First-principles data

According to r2SCAN+rVV10, perovskite SrTiO3 with 1 Ce for Ti in 8 formula units (stress-free, space group R3) (remark: not checked against measurements) has an O weight at the valence band maximum (VBM) of 0.92 and a Ce contribution to the conduction band minimum of 0.99.
According to PBE0-D3(BJ)//ωB97X-D3(BJ), the gas-phase dissociative electron attachment e⁻ + Ta(NEt)Cl3 → Ta(NEt)Cl2 + Cl⁻ (remark: not checked against measurements) has a 0 K thermochemical limit for the reaction of 1.37 eV.
According to ωB97M-V//PBE0-D3(BJ), the gas-phase reaction Ti(NMe2)3(OSiMe3) → Ti(NMe2)3 + OSiMe3 (remark: not checked against measurements; unsure, as CCSD(T) disagrees) has a bond dissociation enthalpy at 298 K of 505.1 kJ/mol, a reaction Gibbs energy, Δ<sub>r</sub>G, at T = 298 K and p = 1 bar of 451 kJ/mol, a reaction Gibbs energy, Δ<sub>r</sub>G, at T = 500 K and p = 1 bar of 412 kJ/mol and a reaction Gibbs energy, Δ<sub>r</sub>G, at T = 700 K and p = 1 bar of 372 kJ/mol.
According to HSE06 (relaxed in HSE06), interstitial hydrogen in amorphous indium gallium oxide (In:Ga = 3:1) (mean over sites) (remark: a learned potential made the glass; not checked against measurements; the RPA puts such levels lower in energy; some of its traps are shallow in r2SCAN, and may ionise in a larger cell) has a (+1/-1) transition level below the conduction band of -0.93 eV, a (+1/-1) charge transition level below the conduction band minimum, after any downhill hop in each charge state of -0.93 eV and a charge transition level ε(+1/-1) below the CBM with the -1 state restricted to the hydride of -1.21 eV.
According to r2SCAN, S at the Mo(110)/Ru(0001) coincidence interface (most stable site, one solute atom per 1.05 nm², matched at 15:16 surface cells, rotated by 24.7°, Ru strained by 3% and 0.9%) (remark: an idealized interface, with no sites tried inside the Ru) has a nearest Ru neighbor distance of the S solute of 2.47 angstrom, a nearest Mo neighbor distance of the S solute of 2.47 angstrom, a Bader charge of the S solute of -1.04 e and a Voronoi polyhedral volume of the S solute atom of 14.9 Å3.
According to HSE06, Ir in an interstitial position in alpha-quartz SiO<sub>2</sub> (net spin 1 μB at charge +2 and 2 μB at charge +1, in a metastable form at charge +1) (remark: a lower electronic state was found; such values missed their lab check) has an E<sub>rel</sub> (q = +2, from the q = +1 geometry) of 1.55 eV, a dimensionless Huang–Rhys coupling constant S for the defect relaxing in charge state +2 from its charge +1 geometry of 56, an effective vibrational quantum ħΩ at charge +2 along the generalized coordinate Q between charge states +2 and +1 of 23 meV, an E<sub>rel</sub> (q = +1, from the q = +2 geometry) of 1.98 eV, a dimensionless Huang–Rhys coupling constant S for the defect relaxing in charge state +1 from its charge +2 geometry of 100 and an effective vibrational quantum ħΩ at charge +1 along the generalized coordinate Q between charge states +2 and +1 of 16 meV.
At the r2SCAN molecular dynamics level, one impact of a neutral 35 eV Ar atom on dimerized Si(100) (2×1) with a single F chemisorbed on every dimer atom (incident along the normal, on a line that passes 1.31 Å from Si 2.5 Å below the top and 0.63 Å from Si 3.9 Å below the top, slab at 0 K, depths below the host's highest atom, negative above it) (remark: one trajectory, not a mean) shows a kinetic energy of the projectile at t = 570.8 fs of 0.04 eV.
According to HSE06-D3(BJ)//r2SCAN+rVV10, the reaction O-[C3H9Si]* + Ru(EtCp)2 → O-Ru(EtCp)* + [C3H9Si]EtCp (Ru(EtCp)2 = bis(ethylcyclopentadienyl)ruthenium) at a full inhibitor layer of (dimethylamino)trimethylsilane (bound by SiMe3(NMe2) + H* → SiC3H9* + C2H7N; 3.4 per nm²) on amorphous InGaZnO<sub>4</sub> surface bearing 6.9 OH groups per nm² (1.16 nm² cell) (remark: not checked against measurements; crowded by its periodic images; from a constrained structure, not a true saddle; one patch of a glass that a learned potential made; the slab has a lower form) has an E<sub>TS</sub> − E<sub>IS</sub>, with the adsorbed state as initial state (IS) of 6.69 eV.